Simulation summary

formula & case & functional & remark & result \\
\hline
amorphous GeO2 on monolayer MoSe2 & - & DFT-r2SCAN & a learned potential made the glass; this method failed its lab check & insulator density 3.559 g/cm³; insulator ε∞ 2.553 \\
TiIr3 contact on c-BN(001) & - & DFT-r2SCAN & - & interface energy per unit area 3.81 J m⁻² \\
P-4m2 InGaP2(001) [zincblende (100)] on P-3m1 TiS2(0001) & - & r²SCAN+rVV10 with HSE06 band edges & - & ΔEv (InGaP2 relative to TiS2) 0.17 eV; ΔEc (InGaP2 relative to TiS2) 1.34 eV \\
Ca(001) on C(111) (diamond structure) & - & r²SCAN+rVV10 with HSE06 band edges & - & Schottky barrier to the conduction band 3.54 eV \\
NbSn2 on ZnO(0001) & - & r²SCAN with HSE06 band edges & this method failed its lab check & Schottky barrier to the conduction band -0.62 eV; Schottky barrier to the valence band 3.12 eV \\
I4/mcm Ta5Ge3(110) on F-43m AlSb(110) & - & r²SCAN+rVV10 & this method failed a lab check: work of separation & work per unit area to separate the interface into two free surfaces 2.35 J m⁻² \\
Os(0001) on Ga2O3(100) (β-gallia structure) & - & r²SCAN+rVV10 & this method failed a lab check: a work of adhesion's change between two substrates & reversible work per unit area to separate the interface into two free surfaces 1.14 J m⁻²; adhesion energy Wad (capped at twice the metal's surface energy) 1.14 J m⁻²; wetting angle θ 133 deg \\
interfacial germanium impurity on silicon lattice sites, TiSi(111) on Si(001) & 1.12×10¹⁴ per cm² & DFT-r2SCAN & an idealized interface; this method failed its lab check & segregation energy from bulk Si -0.12 eV; energy of segregation to the interface from within TiSi -0.45 eV; ΔE for impurity transfer (bulk Si → bulk TiSi) 0.33 eV; electron barrier change due to interface doping, ΦBn(doped) − ΦBn(clean) -0.01 eV \\
film of cubic LiI(100) on rhombohedral RbLaSe2(10-11) & - & r²SCAN+rVV10 with HSE06 band edges & - & ΔEv (LiI relative to RbLaSe2) -0.93 eV; ΔEc (LiI relative to RbLaSe2) 1.17 eV \\
rock-salt MgO(100)/fcc Pd(100) interface & - & r²SCAN+rVV10 & an idealized interface; this method failed its lab check & static (relaxed-ion) inverse interfacial capacitance -0.8 m²/F; interface contribution to EOT (relaxed ions) -0.3 Å \\
film of cubic SrF2(110) on orthorhombic Sc2Te3(001) & - & r²SCAN+rVV10 with HSE06 band edges & - & ΔEv (SrF2 relative to Sc2Te3) -6.44 eV; ΔEc (SrF2 relative to Sc2Te3) 2.30 eV \\
film of trigonal Nd2O2Se(01-11) on tetragonal LaCuOSe(101) & - & r²SCAN+rVV10 with HSE06 band edges & 4f levels left out & ΔEv (Nd2O2Se relative to LaCuOSe) -0.55 eV; ΔEc (Nd2O2Se relative to LaCuOSe) -0.19 eV \\
film of cubic Ag2O(110) on cubic GaP(110) & - & r²SCAN+rVV10 with HSE06 band edges & - & ΔEv (Ag2O relative to GaP) -0.65 eV; ΔEc (Ag2O relative to GaP) -1.83 eV \\
orthorhombic V2C(111)/monoclinic LuTaO4(11-1) interface & - & r²SCAN+rVV10 & this method failed a lab check: work of separation & work per unit area to separate the interface into two free surfaces 2.30 J m⁻² \\
Cmc21 Y3GaO6(110) on I-42m NiSi3P4(102) & - & r²SCAN+rVV10 with HSE06 band edges & - & ΔEv (Y3GaO6 relative to NiSi3P4) -3.39 eV; ΔEc (Y3GaO6 relative to NiSi3P4) 1.14 eV \\
bcc Na(110)/M'-GdTaO4(001) interface & - & r²SCAN+rVV10 & - & shortest nearest-neighbour distance across the interface 2.24 Å; interface dipole (ID) -0.34 eV \\